{"compound": "Li-Ti co-doped wurtzite GaN with 2.08% Li and 4.17% Ti on the cation sites", "system": "cell and ions relaxed to zero stress, single Ga45Ti2LiN48 SQS cell", "method": "HSE06 hybrid DFT", "remark": "not checked against measurements", "lattice constant a [Å]": 3.191, "lattice constant c [Å]": 5.175}
{"compound": "Ni3Ga", "space_group": "Pm-3m", "system": "slip by 1/2[1-10] on the (111) plane, slip between atomic layers separated by 2.04 Å", "method": "PBEsol on r2SCAN geometries", "remark": "not checked against measurements", "unstable stacking fault energy (also relaxed sideways) [mJ/m²]": 441}